DFT results

compound	system	method	remark	¹H isotropic hyperfine coupling constant [MHz]	¹H A-tensor principal value (smallest by absolute value) [MHz]	principal ¹H hyperfine coupling constant of intermediate magnitude [MHz]	¹H hyperfine coupling tensor principal component (largest in magnitude) [MHz]
amorphous InGaZnO$_4$ with a low mass density of 5.24 g cm⁻³	H atom (neighbours Zn at 1.64 Å (which has 2 O), Zn at 1.71 Å (3 O); nearest O at 2.79 and 3.03 Å) at an O vacancy holding one H (charge 0; as H on metal; the missing O was bonded to 2 Ga and 1 Zn; nearest metals Zn at 1.6 Å, Ga at 1.9 Å, Ga at 2.7 Å, Zn at 2.8 Å and Zn at 3.6 Å)	HSE06 on r2SCAN geometries	not checked against measurements; a learned potential made the glass; this form is never the stable one in HSE06	69.6	65.8	66.8	76.4